C14H10Cl2N2O (No. 2) was studied in r2SCAN+rVV10, where its H–N nearest-neighbor distance equals 1.01 Å, its C–H nearest-neighbor distance equals 1.08 Å, its C–O nearest-neighbor distance equals 1.24 Å, its C–N nearest-neighbor distance equals 1.27 Å, its nearest-neighbour spacing d(C–C) equals 1.38 Å and its C–Cl nearest-neighbor distance equals 1.73 Å.
La2ScAg2 (P4/mbm) was studied in r2SCAN meta-GGA, where its σ_abs/V for a small spherical nanoparticle in water at λ = 400–700 nm equals 26 μm²/μm³ and its σ_abs/V for a small spherical nanoparticle in water at λ = 700–1350 nm equals 5.7 μm²/μm³.
Within r2SCAN meta-GGA, Sc3Au2In intermetallic (No. 123) is found to have an occupation n_5p per In atom of 2.6 and an occupied In 5p band centre relative to E_F of -2.62 eV.
Within r2SCAN meta-GGA, Rb5EuMo4O16 (P2/m) is found to have an effective hole mass 9° away from the [101] direction of 3.6 m0 and an effective hole mass 3° away from the [10−1] direction of 11 m0.